First-principles data

Interstitial Fe in α-quartz SiO2 [P3221] (charge +2, spin 2, about C1 symmetry, nucleus: O with 2 Si at 1.65 to 1.68 Å and 1 Fe at 2.21 Å, 2.21 Å from the atom with the most spin) was studied in r²SCAN on HSE06 geometries (remark: in a test radical the isotropic part was over 25% off the all-electron value), where its Fermi contact hyperfine coupling a_iso of ¹⁷O equals -10.5 MHz and its oxygen-17 anisotropic hyperfine constant b, defined by A∥ = a + 2b equals -1.89 MHz.